First-principles data

Crystal  Symmetry  System  Functional  Remark  γ$_{surf}$ [J/m2]
Ti$_2$PSe$_2$  P6$_3$/mmc, No. 194  (0001) surface plane, alternative slab cut  DFT-r2SCAN  -  0.06
Cu$_4$Sc$_5$Zr$_{10}$N$_{20}$  C2/m, No. 12  (001) surface plane  DFT-r2SCAN  -  1.01
Ta$_2$NbCo$_3$Si$_3$  Amm2, No. 38  (122) surface plane  DFT-r2SCAN  -  2.55
ZrIr  Pmma, No. 51  (110) surface plane  DFT-r2SCAN  -  1.83
Pr$_3$RhTe$_4$  Cc, No. 9  (021) surface plane  r2SCAN+rVV10  -  0.80
orthorhombic inverse perovskite Sr$_3$SiO  -  (110) surface plane  r2SCAN+rVV10  -  0.95
MoGaAl  I4$_1$/amd, No. 141  (116) surface plane  DFT-r2SCAN  -  2.02
Sc$_7$Hg$_4$B$_{12}$  P$\bar{6}$m2, No. 187  (0001) surface plane  DFT-r2SCAN  -  0.34
ordered ZnTe$_{0.2}$S$_{0.8}$  I$\bar{4}$, No. 82  (120) surface plane  DFT-r2SCAN  -  0.45
Lu$_7$Zr$_8$N$_{16}$  R$\bar{3}$m, No. 166  (0001) surface plane  DFT-r2SCAN  -  0.48
Ta$_7$WSi$_{16}$  I4/mmm, No. 139  (101) surface plane  DFT-r2SCAN  -  2.21
SrNb$_2$Se$_4$  Pbcn, No. 60  (100) surface plane  r2SCAN+rVV10  -  0.86
FePd$_{12}$Pt$_3$  Im$\bar{3}$m, No. 229  (111) surface plane  DFT-r2SCAN  -  1.58
Li7AgCo8C32O32  R3m  (0001) surface, no spin  DFT-r2SCAN  -  0.10
CuBeO$_2$  P4$_2$/mmc, No. 131  (100) surface plane  r2SCAN+U  -  1.37
Zr$_6$Sn$_2$C  P2$_1$/c, No. 14  (10$\bar{2}$) surface plane  DFT-r2SCAN  -  1.60
Sr$_4$MgTe$_5$  R$\bar{3}$m, No. 166  (10$\bar{1}$7) surface plane  r2SCAN+rVV10  -  0.48
BiSc(BO$_3$)$_2$  R$\bar{3}$, No. 148  (01$\bar{1}$2) surface plane  DFT-r2SCAN  -  0.79
Tl4SeCl2  I-42d  (101) surface, another cut  r2SCAN+rVV10  -  0.29
GeS$_2$  I4$_1$/a, No. 88  (110) surface plane  DFT-r2SCAN  -  0.11
LiIr$_3$O$_6$  Pnnm, No. 58  (101) surface plane  DFT-r2SCAN  -  1.34
YTa$_3$N$_6$  P2$_1$/m, No. 11  (001) surface plane  DFT-r2SCAN  may be polar  1.40
LiGdHg$_7$Zn$_7$Se$_8$S$_8$  Cm, No. 8  (010) surface plane  r2SCAN+rVV10  -  0.47
Mg3ZrSn4I18  P3  (11-26) surface  DFT-r2SCAN  -  0.10